formula  symmetry  case  method  remark  result  experiment
MnOs6Ga  P-6m2  -  MACE-MPA-0 (machine-learned potential)  -  bulk modulus B_0 316 GPa  -
cubic potassium hexafluorosilicate  Fm-3m, no. 225  -  r²SCAN  doubtful  harmonic mean of the directional hole effective masses 5.383 m_e  -
orthorhombic BaBiCuS3  Cmcm, no. 63  -  vdW-DF  -  harmonic mean of the directional hole effective masses 2.422 m_e  -
tetragonal Fe4PdPtB4  P4/m, no. 83  in the ferromagnetic phase  LDA  doubtful: it includes the strain energy of another functional's geometry  ΔH_f -0.2 eV per atom  -
tetragonal Zn7STe6  I-4m2, no. 119  -  Stillinger-Weber (force field)  -  volume 27 A^3/atom  -
VRh6In  P4/mmm  -  PBEsol  -  bulk modulus B_0 247 GPa  -
rhombohedral Sr8CuN4  R-3m, no. 166  -  PET-OMAD-S (machine-learned potential)  -  polycrystalline shear modulus in the Voigt-Reuss-Hill approximation 13.83 GPa; isotropic Young's modulus in the Voigt–Reuss–Hill (VRH) scheme 35.21 GPa; elastic stiffness coefficient c11 69.19 GPa; elastic stiffness coefficient c12 23.83 GPa; elastic stiffness coefficient c13 10.25 GPa; elastic stiffness coefficient c33 30.08 GPa  -
cubic AuBiAs  P2_13, no. 198  -  LDA  -  volume 23 A^3/atom  -
hexagonal tungsten digermanide (WGe2)  P6_222, no. 180  -  r²SCAN  -  electronic density of states near the Fermi level (within about 0.2 eV) 0.221 states/eV per atom  -
hexagonal MoMnGe  P-62m, no. 189  -  r²SCAN  -  net magnetic moment μ 1.1 μ_B/atom  -
triclinic ordered RbTe0.5Se0.5S2  P1, no. 1  -1.2% axial strain in the [001] direction  PBEsol  -  volume 30 A^3/atom  -
hexagonal W2MoSe6  P-6m2, no. 187  at 1.5 GPa  HSE06+D3  -  electron effective mass 0.49 m_e  -
monoclinic TeSe3O8  Pm, no. 6  -  HSE06+BSE  -  median photon energy of the optical transitions 6.374 eV  -
AlIn3Ga4N6Sb2  Pm  -  r²SCAN  -  volume 16 A^3/atom  -
orthorhombic copper cadmium germanium selenide (Cu2CdGeSe4)  Aem2, no. 39  -  PBEsol  -  volume 23 A^3/atom  -
rhombohedral ZnAl2SnO6  R3, no. 146  R3 ordering, 77% unlike pairs  WC  doubtful: it includes the strain energy of another functional's geometry  E − E(R3 order, 100% unlike pairs) 13.30 meV per atom  -
cubic Be3HgTe4  P-43m, no. 215  -  r²SCAN  -  ΔH_f -0.3 eV per atom  -
rhombohedral LiIr2CuO6  R3, no. 146  -  PBEsol  -  electronic density of states near the Fermi level (within about 0.2 eV) 0.560 states/eV per atom  -
tetragonal Tl3NaS2  P-4m2, no. 115  -  PET-OMat-S (machine-learned potential)  -  ΔH_f -0.4 eV per atom  -
thortveitite-type indium germanate  C2/m, no. 12  ε_biax = -1.2% in the (100) plane  PBE0-1/3  -  computed band gap E_g 5.6 eV  unstrained In2Ge2O7 (C2/m): band gap 4.43 eV
rhombohedral Sc2TiVO6  R3, no. 146  -  r2SCANh  not the ground state  maximum spin magnetic moment on a single atom 2.188 Bohr magnetons  -
trigonal Co3AgCu2  P3m1, no. 156  -  mBEEF  -  net magnetic moment μ 0.9 μ_B/atom  -
orthorhombic Zn7Cu  Fmmm, no. 69  -  r²SCAN  -  volume 14 A^3/atom  -
tetragonal Nb5Zn  P4/mmm, no. 123  -  MACE-MPA-0 (machine-learned potential)  -  ΔH_f 0.0 eV per atom  -